First-principles data

crystal & symmetry & case & theory & result \\
\hline
triclinic Sc2Hf5O13 & P1 & compare: mixture & PBE against the same mixture & E(compound) − E(competing-phase mixture) in DFT-PBE 35 meV atom⁻¹ \\
hexagonal KRh3B2 & P6/mmm & - & r²SCAN & formation enthalpy -0.3 eV per atom \\
trigonal Sr2LaFe3O9 & P-3m1 & - & r²SCAN+U & V/N 12 Å^3/atom \\
Pt5HgP & P4/mmm & - & r²SCAN & formation enthalpy -0.3 eV per atom \\
rhombohedral AcCuO2 & R-3m & - & r²SCAN+rVV10 & V/N 20 Å^3/atom \\
trigonal PtSe2 & P-3m1 & - & HSE06 & computed min. direct gap 1.27 eV \\
tetragonal Ba3Th2O7 & I4/mmm & - & HSE06 & V/N 20 Å^3/atom \\
tetragonal YCuSb2 & P4/nmm & - & r²SCAN & V/N 23 Å^3/atom \\
monoclinic SBr2 & Cc & - & r²SCAN+D4 & formation enthalpy 0.1 eV per atom \\
PtTeCl & C2/m & - & r²SCAN+D4 & V/N 28 Å^3/atom \\
K2NiBr6 & P63mc & - & HSE06 & computed E_g 1.1 eV \\
NaCo4O5 & Pm & - & r²SCAN+U & formation enthalpy -1.3 eV per atom \\
monoclinic LiAlSbI7 & P21 & - & r²SCAN+rVV10 & formation enthalpy -0.7 eV per atom \\
cubic NaTl2IrF6 & Fm-3m & - & r²SCAN & net magnetization 0.0 μ_B/atom \\
monoclinic NaTiF4 & P21/c & - & r²SCAN+rVV10 & max. AM spin splitting 0.01 eV; stabilization energy of the best altermagnetic state over the best non-altermagnetic state 0.0 meV per magnetic atom \\
Mn9Be5Si13 & I4mm & - & r²SCAN & V/N 10 Å^3/atom \\
rhombohedral Ca2Ni3F12 & R-3 & - & the learned potential PET-OMATPES, at its own relaxed structure and not DFT's & mean atomic volume of the MLFF-optimized structure 12.50 Å^3/atom; formation energy from a machine learning potential at its own optimized geometries -2.792 eV per atom; machine-learned force field energy above the hull of competing phases at MLFF-optimised geometries 18 meV atom⁻¹ \\
rhombohedral Ba3Pt & R-3 & - & HSE06 & crystallographic density D_x 4.78 g/cm³ \\
orthorhombic Ba2EuMg3Cu3 & Amm2 & - & PBE & V/N 27 Å^3/atom \\
orthorhombic Lu4BiO4Br & Cmmm & - & r²SCAN & V/N 18 Å^3/atom \\
hexagonal CsK2Zn3As3 & P-62m & element: K & PBEsol, harmonic & minimum PBEsol ω_opt at Γ (< 0 if imaginary) 61 1/cm; GGA-PBEsol frequency of the top Gamma-point phonon excluding the LO shift 252 1/cm; PBEsol-calculated frequency of the lowest-lying cell-doubling phonon (negative for an unstable mode) 32 1/cm; GGA-PBEsol frequency of the leading phonon instability (negative, 0 if absent) 0 1/cm; maximum phonon frequency (PBEsol) 261 1/cm; PBEsol mean phonon frequency ⟨ω⟩ 123 1/cm \\
triclinic (C2HN3Cl2)(Cl2) & P-1 & element: N & r²SCAN, initial state alone & mean initial-state N 1s core-level binding energy 396.36 eV; largest initial-state N 1s core-level shift between any two sites 1.58 eV \\
orthorhombic CaO2 & P212121 & - & an optimally tuned hybrid & computed E_g 7.3 eV \\
monoclinic HBO2 & Cc & - & r²SCAN & net magnetization 0.0 μ_B/atom \\